Calculated properties

According to ωB97M-V/SMD//B3LYP-D4, the fourth transition state in the aqueous cleavage of the Si-N bond of Si(NH2)3-N(CH3)SiH3 (a cluster model of SiCN) by H3PO4 (3 further explicit waters, etchant at 1 mol/L, associative path; at this point: Si-N breaks) has a WBI of the Si–N bond to the leaving group of 0.07, an intrinsic atomic orbital partial charge on the central silicon atom of 1.81 e and an IAO charge on the leaving N of -0.85 e. According to transition-state theory on rev-vdW-DF2//r2SCAN+rVV10, Mo(CO)6 adsorbed on a full inhibitor layer of HCOOH (bound by HCOOH + NH2* → CHO2* + NH3; 4.3 per nm²) on amorphous Si3N4 with surface densities of 4.3 NH2 and 4.3 NH per nm² (1.16 nm² slab cell, gas phase at 10 Pa) (remark: not checked against measurements; one patch of a glass that a learned potential made; the slab has a lower form; with estimated vibrations) has a log10 of the equilibrium site occupancy (fraction of sites) by the intact molecule at 250 °C, neglecting reactions of -8.9. According to DFT (r2SCAN), an O atom (bonded to 2 In, 1 Ga and 1 Zn; 3.27 Å from the defect) at an O vacancy (charge +2; the missing O was bonded to 3 In and 1 Ga; nearest metals In at 2.1 Å, Ga at 2.3 Å, In at 2.5 Å, In at 3.0 Å and Ga at 3.3 Å) in glassy InGaZnO4 (remark: not checked against measurements; a learned potential made the glass; includes a lasting rearrangement of the glass; without the cell's charged background, about 0.2 eV higher per unit of positive charge; with the core hole its sign may differ) has an initial-state chemical shift of the O 1s binding energy from its mean in the defect-free film of 0.43 eV and an initial-state ΔBE(O 1s) vs. the same atom without the defect of 0.38 eV. At the DFT-PBEsol level, the solute Cd on the (111) surface of Ni (Fm-3m) (unreconstructed, with the A step (close-packed, with a square microfacet), on the vicinal (557) surface with terraces 12.0 Å wide, one Cd per 7.3 Å of step, with Cd as an adatom on the terrace, in an fcc hollow) shows an atomic magnetic moment of cadmium of 0.0 μB. At the r2SCAN on r2SCAN+rVV10 geometries level, a Cl atom (bonded to Mo; one of 4 alike) of intact adsorbed MoOCl4 on amorphous SiO2 with 4.1 OH groups/nm² (coverage = 0.69/nm2) (remark: one small patch, and a learned potential made the glass; the surface is metastable, as it has a lower form) shows a ground-state QTAIM charge of Cl of -0.44 e, a Bader charge of Cl with the core hole (hole charge included) of 0.10 e, a Bader electron gain ΔN of the adsorbate in response to core ionization (overestimates the transferred charge) of 0.07 and a max–min spread in initial-state Cl 2p3/2 chemical shifts among like atoms of 0.39 eV. According to ωB97M-V/SMD//B3LYP-D4, Ge–H bond scission by OH⁻(aq) in the SiGe model cluster Ge(SiH3)(OH)2–H (with 3 extra explicit water molecules and 1 M etchant, via an associative route) (remark: this method missed its lab check; the change with temperature is unreliable; ωB97M-V's barriers for Ge and SiGe are far above those from measured etch rates) has a free energy of activation ΔG_act (80 °C, max. rise from reactants or any prior minimum) of 98.7 kJ/mol and a log₁₀(k_TST/s⁻¹) per bond (80 °C, [etchant] = 1 M) of -1.7. According to DFT (r2SCAN), H_i in a-In-Ga-Zn-O (In:Ga:Zn = 4:1:1) (charge -1 (hydroxyl), O–In bond lengths 2.12, 2.27 and 2.48 Å, H to next O 1.69 Å) (remark: a learned potential made the glass; this method's wavenumbers just missed their lab check) has a harmonic wavenumber of the O–H stretching mode of 3257 1/cm, a r(O–H) of 0.987 angstrom and a Bader charge on H of 0.59 e. According to ωB97M-V/C-PCM//B3LYP-D4, the attack of H3PO4(aq) that breaks the Si–N bond of Si(NH2)(OH)2-N(SiH3)2 (a cluster representing silicon nitride) (with 3 extra explicit water molecules and 1 M etchant, via an associative route) (remark: this method missed its lab check; the change with temperature is unreliable; probably overstates the barrier, as another protonated group would leave first; ωB97M-V's Si-N barriers are far below those from measured etch rates) has a log₁₀(k_TST/s⁻¹) per bond (80 °C, [etchant] = 1 M) of 5.9 and a log₁₀(k_TST/s⁻¹) per bond (160 °C, [etchant] = 1 M) of 5.8. According to ωB97M-V//ωB97X-D3(BJ), gaseous ZrCl2(NMe2)2 (name: dichlorobis(dimethylamido)zirconium) (remark: not checked against measurements) has a vertical ionization potential of 8.56 eV, an adiabatic IP of 7.86 eV, an adiabatic electron affinity EA_ad of 0.55 eV and a first VDE of the corresponding monoanion of 1.15 eV. At the transition-state theory on ωB97M(2)//PBE0-D3(BJ) level, the gas-phase reaction TiCp(NMe2)3 + H2 → TiCpH(NMe2)2 + HNMe2 (remark: not checked against measurements) shows a log10 of the pseudo-first-order rate constant in s⁻¹ at 100 Pa of co-reactant and 200 °C of -10.9, a log10 of the pseudo-first-order rate constant in s⁻¹ at 100 Pa of co-reactant and 300 °C of -8.4 and a log10 of the pseudo-first-order rate constant in s⁻¹ at 100 Pa of co-reactant and 400 °C of -6.7. According to DFT (r2SCAN), the tin–vacancy pair in diamond cubic Si (charge-state-specific ground-state geometry) (remark: the spin is unsure) has a lowest eigenvalue of the elastic dipole tensor in charge state 0 (positive for lattice expansion) of -18.0 eV, a median of the three elastic dipole tensor eigenvalues for the defect with charge 0 (positive when the crystal tends to expand) of -0.3 eV and an elastic dipole tensor, max. principal value (q = 0, > 0 for expansion) of -0.3 eV. According to transition-state theory on HSE06-D3(BJ)//r2SCAN+rVV10, H2 adsorbed on amorphous Ta2O5 substrate (OH coverage 4.7 nm⁻²) bearing the MoCl4* and Cl* fragments of MoCl5 in a relaxed configuration where Mo has pulled one O off the surface (surface cell area 1.27 nm²) (remark: not checked against measurements; one patch of a glass that a learned potential made; the precursor's own reaction is doubtful; the reference surface relaxed to a lower form; the slab has a lower form) has an Arrhenius E_a for molecular desorption at 250 °C of 0.05 eV, a log10 of the molecular desorption rate constant in s⁻¹ at 150 °C of 12.1, a log10 of the molecular desorption rate constant in s⁻¹ at 250 °C of 12.2, a log10 of the molecular desorption rate constant in s⁻¹ at 350 °C of 12.2 and a log10 of the molecular desorption rate constant in s⁻¹ at 450 °C of 12.3. At the rev-vdW-DF2//r2SCAN+rVV10 level, CF3COOH adsorbed on a free monolayer of MoS2 (coverage 0.72 per nm², intact) (remark: not checked against measurements) shows an E_slab+ads − E_slab − E_ads,free of -0.31 eV. At the PBE0-D3(BJ)/SMD//B3LYP-D4 level, the aqueous cleavage of the Si-Si bond of Si(SiH3)(SnH3)(OH)-SiH3 (a cluster model of SiGeSn) by F⁻ (3 further explicit waters, etchant at 1 mol/L, associative path) (remark: this method missed its lab check) shows a free energy of activation ΔG_act (25 °C, max. rise from reactants or any prior minimum) of 77.9 kJ/mol and a log₁₀(k_TST/s⁻¹) per bond (25 °C, [etchant] = 1 M) of -0.9. According to HSE06 (relaxed in HSE06), fluorine incorporated in place of oxygen in an amorphous In-Zn-O network (In-to-Zn ratio of 1 to 5) (original O-site coordination: 1 Zn + 2 In at 1.94, 2.09 and 2.25 Å, respectively) (remark: a learned potential made the glass; not checked against measurements; one site in one model; may include the glass's own relaxation; includes a lasting rearrangement of the glass) has a (+1/−1) level's depth below the conduction band minimum of -1.15 eV. At the hybrid DFT (HSE06) level, Ti on Hf's site next to interstitial F in monoclinic HfO2 (P21/c) (in its lowest form at each charge) (remark: the supercell may bias an open shell's anisotropy; not checked against measurements) shows a formation energy change ΔE_form at the VBM for defect charge -2 and a -1.5% hydrostatic change in cell volume of 46 meV, a formation energy change ΔE_form at the VBM for defect charge -2 and a +1.5% hydrostatic change in cell volume of -6 meV, a strain-induced shift in formation energy under -2% in-plane biaxial strain on (001), q = -2, E_F = E_VBM of 72 meV, a formation energy relative to the unstrained crystal at -1% strain under [100] uniaxial stress, charge -2, Fermi energy at the valence band edge of 30 meV and a formation energy relative to the unstrained crystal at +1% strain under [100] uniaxial stress, charge -2, Fermi energy at the valence band edge of -30 meV.